Computed values

Task: estimate the PET-MAD-S 1.6 (machine-learned potential) result for Al3YSc4N8 (R3m).
Answer: shear modulus (Hill average) 152.8 GPa, Young's modulus (Hill average) 368.7 GPa, elastic constant C11 421.9 GPa, elastic constant C12 125.5 GPa, elastic constant C13 77.66 GPa and elastic constant C33 480.6 GPa

Task: estimate the PBEsol result for Sn2Cd2P3Sb (C2).
Answer: shear modulus (Hill average) 25.82 GPa, Young's modulus (Hill average) 67.35 GPa, highest zone-centre vibration of the computed cell 323.3 cm⁻¹, Poisson's ratio (Hill average) 0.304, longitudinal speed of sound in a polycrystal 4.205 km/s and transverse speed of sound in a polycrystal 2.231 km/s

Q: What does MACE-MPA-0 (machine-learned potential) give for Pd2ScZn2 (C2/m)?
A: The shear modulus (Hill average) is 21.60 GPa, the Young's modulus (Hill average) is 59.79 GPa, the Poisson's ratio (Hill average) is 0.384, the longitudinal speed of sound in a polycrystal is 3.809 km/s, the transverse speed of sound in a polycrystal is 1.655 km/s and the elastic Debye temperature is 219.2 K.

Task: estimate the SevenNet-l3i5 (machine-learned potential) result for InNb8 (Fmmm).
Answer: shear modulus (Hill average) 16.32 GPa, Young's modulus (Hill average) 47.36 GPa, Poisson's ratio (Hill average) 0.451, longitudinal speed of sound in a polycrystal 4.660 km/s, transverse speed of sound in a polycrystal 1.390 km/s and elastic Debye temperature 177.6 K

Q: What does PET-OMat-S (machine-learned potential) give for WRuAg2 (Amm2)?
A: The shear modulus (Hill average) is 47.38 GPa, the Young's modulus (Hill average) is 126.4 GPa, the Poisson's ratio (Hill average) is 0.334, the longitudinal speed of sound in a polycrystal is 3.864 km/s, the transverse speed of sound in a polycrystal is 1.931 km/s and the elastic Debye temperature is 254.1 K.

Q: What does PBEsol give for Pb4SeS2Te (C2/m)?
A: The shear modulus (Hill average) is 29.60 GPa, the Young's modulus (Hill average) is 74.99 GPa, the highest zone-centre vibration of the computed cell is 186.7 cm⁻¹, the energy of mixing from Pb4S3Te and Pb4Se3Te in the C2/m structure is -2.030 meV/atom, the Poisson's ratio (Hill average) is 0.267 and the longitudinal speed of sound in a polycrystal is 3.389 km/s.

Task: estimate the PET-OMAD-S (machine-learned potential) result for ordered Ga0.125Al0.875P (P3m1).
Answer: shear modulus (Hill average) 40.80 GPa, Young's modulus (Hill average) 104.9 GPa, elastic constant C11 140.9 GPa, elastic constant C12 59.03 GPa, elastic constant C13 42.88 GPa and elastic constant C33 162.4 GPa

Task: estimate the PBEsol result for ZrMo2Si6 (C222).
Answer: shear modulus (Hill average) 139.0 GPa, Young's modulus (Hill average) 334.3 GPa, Poisson's ratio (Hill average) 0.203, longitudinal speed of sound in a polycrystal 7.957 km/s, transverse speed of sound in a polycrystal 4.860 km/s and elastic Debye temperature 660.5 K